{"formula": "Zn4B6O12Se", "sg": "I-43m, no. 217", "xc": "r2SCAN", "static dielectric constant ε_0": 8}
{"formula": "MoO3", "sg": "Pc", "experiment": "MoO3 (Pnma): static permittivity = 35 (298 K)", "xc": "r2SCAN and r2SCAN+rVV10", "static dielectric constant ε_0": 21}